Simulation summary

Formula	Method	Remark	Result
GeSbSeS glass (atomic ratio Ge:Sb:Se:S = 7:30:56:7)	r²SCAN+rVV10	a learned potential made the glass	phonon heat capacity Cv(100 K) in the harmonic approximation 0.206 J/g·K; phonon heat capacity Cv(150 K) in the harmonic approximation 0.241 J/g·K; phonon heat capacity Cv(200 K) in the harmonic approximation 0.257 J/g·K; phonon heat capacity Cv(250 K) in the harmonic approximation 0.266 J/g·K; phonon heat capacity Cv(300 K) in the harmonic approximation 0.271 J/g·K; phonon heat capacity Cv(400 K) in the harmonic approximation 0.276 J/g·K
Si–Ca–O–N glass (24.2 at.% Si, 18.2 at.% Ca, 39.8 at.% O and 17.9 at.% N)	r²SCAN+rVV10	a learned potential made the glass	density 2.888 g/cm^3; Young's modulus 97.170 GPa; mean coordination of the cations 4.879; mean bond length 2.071 Å; ΔEf -2.567 eV/atom
AsTe glass (atomic ratio As:Te = 39:61)	r²SCAN+rVV10	a learned potential made the glass; its conductivities tend to be high	300 K min. thermal conductivity (Cahill-Pohl) 0.25 W/m-K; κ_min (Cahill-Pohl, high-T limit) 0.25 W/m-K; longitudinal acoustic velocity 2.23 km s⁻¹; transverse sound velocity 1.21 km s⁻¹
AsSbSe glass (atomic ratio As:Sb:Se = 18:27:55)	r²SCAN+rVV10	a learned potential made the glass	electronic dielectric constant 10.6; ε(0) 27.0